When ordered AlAs0.75P0.25 (P-43m, No. 215) is calculated with DFT-PBE, the elastic constant C44 is 53.06 GPa, the Poisson's ratio (Hill average) is 0.256, the Vickers hardness (empirical estimate) is 6.244 GPa, the longitudinal speed of sound in a polycrystal is 6.184 km/s, the transverse speed of sound in a polycrystal is 3.541 km/s and the elastic Debye temperature is 412.5 K.
We ran optB88-vdW on Fe2Co3PtNi6 (Pm, No. 6) (+1% biaxial strain in the (010) plane) and found that its density of states within about 0.4 eV of the Fermi level is 1.070 states/eV per atom, its spin polarisation near the Fermi level is -51.29 % and its largest spin moment on one atom is 2.786 μB.
We ran DFT-PBEsol on ordered In0.5Al0.5N (P4/mmm, No. 123) and found that its density is 6.574 g/cm³, its mean distance to the nearest neighbour is 2.205 Å, its lattice constant a is 3.119 Å, its lattice constant c is 4.410 Å and its mean distance from the Al site to its 6 nearest neighbours is 2.205 Å.
When Ti3MoSi3Ge (Pm, No. 6) is calculated with DFT-PBEsol, the volume is 14.6 Å³/atom.
When CoCu3 (C2/m, No. 12) is calculated with DFT-r2SCAN (remark: doubtful: it includes the strain energy of another functional's geometry), the formation energy is 0.12 eV/atom.
When SrHfO3 (monoclinic) is measured, the formation enthalpy is -1783.6 kJ/mol (298 K). When SrHfO3 (P4/mbm, No. 127) is calculated with vdW-DF-C09, the formation energy is -3.80 eV/atom.
When FePt2Ni9 (P4/mmm, No. 123) is calculated with LAK, the net magnetic moment is 0.91 μB/atom.
In the lab, NbC (Fm-3m) shows a C44 of 150 GPa (rock salt, single crystal). When rocksalt NbC (Fm-3m, No. 225) is calculated with DFT-PBEsol, the elastic constant C44 is 170.7 GPa.
We ran PET-OMat-S (machine-learned potential) on Li4AuCuSb2 (R3m, No. 160) and found that its lowest optical phonon at the zone centre (negative if imaginary) is 38.13 cm⁻¹.
When a two-dimensional (2D) nanosheet of SnPtS2Se2 is calculated with DFT-r2SCAN, the ionization energy is 6.28 eV.
When LiMn11O17 (R3m, No. 160) is calculated with PBE+U, the formation energy is -1.93 eV/atom.
When ScBiMn2O6 (R3, No. 146) (+3.6% uniaxial strain along [0001], other dimensions held) is calculated with PBE0, the largest spin moment on one atom is 4.359 μB.